First-principles data

- rhombohedral Ag3AuS2 (R32, #155): PET-OMat-S (machine-learned potential) elastic stiffness coefficient c44 3.05 GPa, Poisson's ratio (Hill) 0.416
- orthorhombic Ge2SnV (Pmc2_1, #26), fixed SnSiGe2 cell: PBEsol (remark: without LO-TO splitting) ω_max(Γ) 246 cm-1